Task: estimate the r2SCAN+U result for Li2Mn3TiO8 [C2/m].
Answer: net magnetization 0.00 Bohr magnetons per atom

Task: estimate the derived from diffusion Monte Carlo on cohesion (with LDA's fixed nodes) and from the RPA on formation and cohesion (on r2SCAN's orbitals) result for calcium monoaluminate [#11].
Answer: amount by which the random phase approximation underestimates the cohesive energy 0.29 eV atom⁻¹

Task: estimate the r2SCAN with spin-orbit coupling in second variation result for NiAs-type iron monoantimonide.
Answer: μ$_{orb}$ of the most magnetic atom (r2SCAN) 0.095 μB

Q: What does AFQMC on cohesion (against r2SCAN) give for LiZnBO$_3$ [#9]?
A: The change in cohesive energy on going from DFT to auxiliary-field QMC is -0.02 eV atom⁻¹.

Task: estimate the r2SCAN meta-GGA result for D03 FeCo$_3$.
Answer: bulk modulus K 204 GPa

Task: estimate the diffusion Monte Carlo on cohesion (with LDA's fixed nodes) result for rock-salt calcium monoselenide.
Answer: DMC cohesive energy 4.57 eV atom⁻¹
Experimentally, it has a cohesive energy of 776 kJ/mol (heats of formation).

Q: What does r2SCAN meta-GGA give for GeMoO$_4$ [#109]?
A: The atomic volume is 10.4 Å3/atom.

Q: What does r2SCAN meta-GGA give for the CoGa$_4$Al (100) surface [#140] (NSP calculation)?
A: The work function φ is 4.32 eV.